SnAg2K2Se4(100) [No. 13] by r2SCAN+rVV10 (remark: may be polar) => surface energy σ 0.80 J m-2
Zn18NbW17N36 [P-6m2] by r²SCAN => net spin moment 0.00 μB/atom
ZnGeTeO6(110) [No. 102] by r²SCAN => surface energy σ 1.12 J m-2
Sc4As3S(010) [No. 65] by r²SCAN => E_ad (intact NH3, r2SCAN) -0.97 eV